Calculated properties

Ti2N in P42/mnm, Cl migration by the interstitial mechanism, at rest Cl takes a site of N and pushes that atom out, in the fastest direction, along [001], under 1 bar of Cl2, as if the solution stayed dilute and no compound formed
functional: PBEsol + harmonic transition-state theory on rescaled r2SCAN geometries and vibrations
remark: not checked against measurements; the lowest interstitial has a host atom off its site, which may take a high barrier to reach; in the undisturbed crystal it would dissolve less, bind to vacancies more strongly and perhaps move faster; one saddle of the network is mostly a move of host atoms, with an assumed prefactor; reaching this path from the most stable site may cost more
log10 of the permeability in atoms/(m s) (100 °C): -5.8
log10 of the permeability in atoms/(m s) (400 °C): 4.4
log10 of the permeability in atoms/(m s) (800 °C): 9.1

W in Pm-3n, interstitial B (B_i) diffusion, B2H6/H2 atmosphere at 1 bar per gas, treated as a dilute solid solution with no compound precipitation
functional: PBEsol + harmonic transition-state theory on rescaled r2SCAN geometries and vibrations
remark: the same calculation in r2SCAN missed its lab check on diffusivities
log10 of the permeability in atoms/(m s) (100 °C): -3.7
log10 of the permeability in atoms/(m s) (400 °C): 10.3
log10 of the permeability in atoms/(m s) (800 °C): 16.9

WN in Pm-3m, interstitial He (He_i) diffusion, in a 1 bar helium atmosphere, treated as a dilute solid solution with no compound phases
functional: r2SCAN + harmonic transition-state theory
remark: not checked against measurements; one saddle of the network is mostly a move of host atoms, with an assumed prefactor; a lower path may have been missed
log10 of the permeability in atoms/(m s) (100 °C): -75.4
log10 of the permeability in atoms/(m s) (400 °C): -34.7
log10 of the permeability in atoms/(m s) (800 °C): -15.8

ZrC in Fm-3m, interstitial F (F_i) diffusion, F_C at rest (C ejected), p(HF) = p(H2) = 1 bar, infinite dilution, compound formation suppressed
functional: r2SCAN + harmonic transition-state theory
remark: not checked against measurements; reaching this path from the most stable site may cost more
log10 of the permeability in atoms/(m s) (100 °C): -51.0
log10 of the permeability in atoms/(m s) (400 °C): -20.3
log10 of the permeability in atoms/(m s) (800 °C): -6.0

Al in Fm-3m, interstitial P (P_i) diffusion, at 1 bar P2, assuming a dilute solution and no compound formation
functional: PBEsol + harmonic transition-state theory on rescaled r2SCAN geometries and vibrations
remark: not checked against measurements; the barrier differs much at the rougher settings that chose the path
log10 of the permeability in atoms/(m s) (100 °C): 0.5
log10 of the permeability in atoms/(m s) (400 °C): 8.0
log10 of the permeability in atoms/(m s) (800 °C): 11.5

Re in P63/mmc, F migration by the interstitial mechanism, in the fastest direction, along [001], under 1 bar each of HF and H2, as if the solution stayed dilute and no compound formed
functional: PBEsol + harmonic transition-state theory on rescaled r2SCAN geometries and vibrations
remark: not checked against measurements; reaching this path from the most stable site may cost more
log10 of the permeability in atoms/(m s) (100 °C): -61.3
log10 of the permeability in atoms/(m s) (400 °C): -26.2
log10 of the permeability in atoms/(m s) (800 °C): -9.9

NiSi in Pnma, I migration by the interstitial mechanism, at rest I takes a site of Si and pushes that atom out, in the fastest direction, along [010], under 1 bar each of HI and H2, as if the solution stayed dilute and no compound formed
functional: r2SCAN + harmonic transition-state theory
remark: not checked against measurements; the lowest interstitial has a host atom off its site, which may take a high barrier to reach; the small cell strains the interstitial, raising its energy; the small cell strains the saddle, raising its energy; one saddle of the network is mostly a move of host atoms, with an assumed prefactor
log10 of the permeability in atoms/(m s) (100 °C): -108.0
log10 of the permeability in atoms/(m s) (400 °C): -52.4
log10 of the permeability in atoms/(m s) (800 °C): -26.6

TaN in P-6m2, interstitial S (S_i) diffusion, resting configuration: S substituting for N, displaced N atom pushed off its site, maximum-diffusivity direction within the (001) plane, P_S2 = 1 bar, dilute solution assumed, no compound formed
functional: RPBE + harmonic transition-state theory on rescaled r2SCAN geometries and vibrations
remark: not checked against measurements; the small cell strains the interstitial, raising its energy; the small cell strains the saddle, raising its energy; a lower path may have been missed
log10 of the permeability in atoms/(m s) (100 °C): -124.6
log10 of the permeability in atoms/(m s) (400 °C): -61.4
log10 of the permeability in atoms/(m s) (800 °C): -32.1

Au in Fm-3m, interstitial Cl (Cl_i) diffusion, at 1 bar Cl2, assuming a dilute solution and no compound formation
functional: r2SCAN+rVV10 + harmonic transition-state theory on rescaled r2SCAN geometries and vibrations
remark: not checked against measurements; the small cell strains the interstitial, raising its energy; the small cell strains the saddle, raising its energy; the barrier differs much at the rougher settings that chose the path
log10 of the permeability in atoms/(m s) (100 °C): -27.3
log10 of the permeability in atoms/(m s) (400 °C): -6.9
log10 of the permeability in atoms/(m s) (800 °C): 2.7

TiSi2 in Cmcm, interstitial C (C_i) diffusion, CH4/H2 atmosphere with 1 bar of each gas, along the fastest direction [001], extrapolated from the dilute regime assuming no compound forms
functional: PBEsol + harmonic transition-state theory on rescaled r2SCAN geometries and vibrations
remark: not checked against measurements
log10 of the permeability in atoms/(m s) (100 °C): -41.2
log10 of the permeability in atoms/(m s) (400 °C): -10.4
log10 of the permeability in atoms/(m s) (800 °C): 4.1

MoSi2 in I4/mmm, interstitial P (P_i) diffusion, phosphorus substitutes for and ejects a lattice silicon atom during migration, along [001], where diffusion is fastest, exposed to P2 gas at 1 bar, hypothetical dilute solid solution with no compound formed
functional: PBEsol + harmonic transition-state theory on rescaled r2SCAN geometries and vibrations
remark: not checked against measurements
log10 of the permeability in atoms/(m s) (100 °C): -58.9
log10 of the permeability in atoms/(m s) (400 °C): -24.5
log10 of the permeability in atoms/(m s) (800 °C): -8.4

Ti5Si3 in P6_3/mcm, interstitial S (S_i) diffusion, H2S/H2 atmosphere with 1 bar of each gas, along the fastest direction [001], extrapolated from the dilute regime assuming no compound forms
functional: r2SCAN + harmonic transition-state theory
remark: not checked against measurements; a lower path may have been missed; beyond the dilute limit, so only a formal value
log10 of the permeability in atoms/(m s) (100 °C): 13.0
log10 of the permeability in atoms/(m s) (400 °C): 15.6
log10 of the permeability in atoms/(m s) (800 °C): 17.0